## orthorhombic cadmium gallium oxide (Pnma)
HSE06 results
enthalpy of formation: -1.65 eV atom⁻¹
observed: CdGa2O4 (Fd-3m): formation enthalpy -324.1 kcal/mol (298 K)